DFT results

HSE06 hybrid DFT gives a molybdenum dopant on a zirconium site (3-fold site) in hexagonal Zr3GeN2 [P63/mmc] (1 in 18) (remark: doubtful: it includes the strain energy of another functional's geometry) a ΔE_sub of 2.16 eV.